DFT results

Crystal  Case  Functional  Remark  Result
alpha-quartz silica  complex formed by a C substitutional on O and the F interstitial, net charge +1 e  r²SCAN  -  Bader charge of Si (mean over 2 atoms 2.2 Å from the defect's centre) 3.16 e; Bader charge of O (mean over 2 atoms 2.7 Å from the defect's centre) -1.60 e; Bader charge of O (one atom 2.8 Å from the defect's centre) -1.59 e; Bader charge of O (one atom 3.0 Å from the defect's centre) -1.61 e; Bader charge of O (mean over 4 atoms 3.1 Å from the defect's centre) -1.60 e; Bader charge of O (one atom 3.2 Å from the defect's centre) -1.59 e
Si(100)-(2×1) with the dangling bond of every dimer atom saturated by one H  Si atom (in C4H13N2Si; bonded to H and 2 N, and to Si of the surface) of the adsorbed product of the step Si-H* + SiH(NMe2)3 → Si-SiH(NMe2)2* + HNMe2, adsorption density 0.85 nm⁻²  r²SCAN on r²SCAN+rVV10 geometries  the product may have lower forms  Bader charge of Si (ground state) 2.33 e; Bader charge of Si (with the core hole, counting its charge) 1.58 e; adsorbate's gain of Bader electrons with the core hole (which overstates the charge transfer) 0.90